mBEEF predicts that the (100) MgPb4S4Se surface (Imm2) (4.1 Å film) has a theoretical smallest valence-to-conduction band gap at the same k-point of 2.108 eV.